Q: What does HSE give for Tl2TiO3 (space group Pnma)?
A: The computed least direct gap is 3.02 eV and the computed band gap with spin-orbit coupling is 2.79 eV.

Q: What does HSE give for MgCr2O7 (space group R-3)?
A: The computed least direct gap is 4.00 eV.

Task: estimate the HSE result for TlSbS4 (space group P4/nbm).
Answer: computed least direct gap 1.16 eV

Task: estimate the HSE result for antiperovskite Li3OBr (space group Pm-3m).
Answer: computed least direct gap 5.88 eV